Simulation summary

Formula, Symmetry, Case, Functional, Remark, Result
gaseous SnClI, -, name: chloroiodotin, ωB97X-D3(BJ), -, zero-point energy 0.042 eV
aqueous Si-N acid hydrolysis of Si(OH)2F-NHSiH3 (SiN cluster model) with H3O⁺, -, "3 further explicit waters, etchant at 1 mol/L, associative path", PBE0-D3(BJ)/SMD//B3LYP-D4, this method missed its lab check; ωB97M-V's Si-N barriers are far below those from measured etch rates, "Gibbs energy barrier at 25 °C (largest rise from the reactants or any minimum reached first) 51.1 kJ/mol; log10 of the Eyring rate per bond in s⁻¹ (25 °C, 1 mol/L of etchant) 3.8"
amorphous In-Ga-O with In:Ga = 1:1, -, "O atom (bonded to 2 In and 1 Ga; 2.86 Å from the defect) at an O vacancy holding one H (charge +1; as H on metal; the missing O was bonded to 1 In and 2 Ga; nearest metals Ga at 1.7 Å, In at 2.2 Å, Ga at 2.8 Å, In at 3.4 Å and Ga at 3.6 Å)", LAK on r²SCAN geometries, such values missed their lab check; a learned potential made the glass; includes a lasting rearrangement of the glass, quadrupole coupling C_Q of ¹⁷O 5.06 MHz
bcc W(110) / Ir2Si-terminated MnP-type IrSi(101) junction, -, "listed from the bottom up, matched at 15:4 surface cells, strained by up to 2.4%, close-packed rows parallel", PBEsol + Landauer transport, the same calculation in r2SCAN missed its lab check on sharp joins of pure metals; an idealized interface; may not be converged; a lower structure may exist, specific resistance 4.74 fΩ m²; mean electron reflection probability (incident from the lower W) 84.5 %; mean electron reflection probability (incident from the upper IrSi) 44.9 %; Landauer conductance per area 0.1365 ×10¹⁵ S/m²
zincblende SiGe, -, "Co at the Si position, an ordered alloy, net spin 1 μB at charge 0 and 2 μB at charge -1", r2SCAN, may be a broken-symmetry spin state; this method missed its lab check, transition level above valence band (0/-1) 0.30 eV; transition level below conduction band (0/-1) 0.47 eV
"bare, unpassivated (10-10) AlN", -, "surface Al atom (bonded to H and 3 N; 0.1 Å above the adsorbate-free surface's top heavy atom) beside reacted SiH4 (split into SiH3 (on N) and H (on Al)), coverage 1.08 per nm²", HSE06 ΔSCF on r²SCAN+rVV10 geometries, "its lab check passed, but had no case like this; other products may be lower", core-level Al 2p3/2 binding-energy shift (relative to the substrate's own line) 0.51 eV
3C-SiC, -, "Ni at the Si position, charge -1, 3 unpaired electrons, no free-carrier scattering, 1e20 defects/cm³, 300 K, relaxation-time approximation", r²SCAN + T-matrix and Boltzmann transport, this method missed its lab check on dopants that give free carriers; the defect's scattering is probably a little low; leaves out scattering by the defect's spin or reorientation; may not be converged in the phonon mesh, phonon frequency (below which 50% of the heat is carried) 2.6 THz; phonon mean free path (below which 50% of the heat is carried) 2100 nm
Ga_Si defect in the topmost plane of the Si-terminated (10-12) surface of NbSi2, -, -, BEEF-vdW on rescaled rev-vdW-DF2 geometries, the same calculation in rev-vdW-DF2 missed its lab check on pure metals, "substitution energy (Ga taken from gaseous GaH3 minus 3/2 H2, Si returned to solid Si) -1.05 eV; segregation energy (from the like site 4.1 Å deep, negative if this site is favored) -0.32 eV"
GaRhLi2, "F-43m, No. 216", -, RPBE, not checked against measurements, electron-phonon coupling constant λ 0.296; transport electron-phonon coupling constant λ_tr 0.308; logarithmic average phonon energy ω_log 15.7 meV
"HfO2:Fe (Pca2₁, 12.5% cation-site substitution, 3.12% of O sites vacant for charge balance)", -, "stress-free, one quasi-random Hf28Fe4O62 cell, uniform polarization reversal with the polar and spacer layers swapping roles", r2SCAN, not checked against measurements; an electronic state is unsure, "energy of the reversed state relative to the start, with the dopants left in place 47.4 meV per formula unit; spontaneous polarization (half the charge switched along c) 43.1 μC/cm²"
HfSiO4, "I4_1/amd, No. 141", "vacancy on the O sublattice, charge -1, spin 1/2, about Cs symmetry, nucleus: O with 1 Si at 1.63 Å and 2 Hf at 2.11 to 2.22 Å, 2.22 Å from the atom with the most spin", HSE06, this charge is never the stable one, net p spin on the atom (in its PAW sphere) 0.001 electrons
decomposition of surface-bound WOCl4 to surface-bound WCl4 and oxygen adatom on W(110), -, -, rev-vdW-DF2, this method puts whole depositions too far uphill, reaction energy (each species adsorbed separately) -1.08 eV
amorphous porous organosilicate (SiCOH) with a 2:3 molar ratio of methyl groups to silicon (Si27C18O45H54 structural model), -, "reaction Si-O + HCl → Si-Cl + H-O of one molecule with one Si-O bond, at one 1.63 Å bond picked for a low transition state, with the attacked Si bonded to 3 O and 1 C, and the leaving O to 2 Si at an angle of 144° to the bond", r²SCAN on r²SCAN+rVV10 geometries, not checked against measurements; the glass is a bond-switching model, energy of the molecule beside the bond before it reacts (relative to the free gas and the empty glass) -0.14 eV
gas-phase dissociative ionization e⁻ + Si(iPr)Cl2 → Si(iPr)Cl + Cl⁺ + 2 e⁻, -, -, r²SCAN-D4//ωB97X-D3(BJ), not checked against measurements, thermochemical threshold energy at 0 K 16.77 eV
dissociative electron attachment to gas-phase PtI3 yielding I⁻ and PtI2, -, -, B2GP-PLYP-D3(BJ)//ωB97X-D3(BJ), not checked against measurements, thermochemical threshold energy at 0 K -1.26 eV
"Hf0.5Zr0.5O2:La (Pca2₁, 6.25% cation-site substitution, 1.56% of O sites vacant for charge balance)", -, "(001) film at +1% biaxial strain, one quasi-random Hf15Zr15La2O63 cell, uniform polarization reversal with oxygen crossing the cation planes, through Pbcm", r2SCAN, not checked against measurements, "switching barrier 155.7 meV per formula unit; energy of the reversed state relative to the start, with the dopants left in place 6.8 meV per formula unit; spontaneous polarization (half the charge switched along c) 68.6 μC/cm²"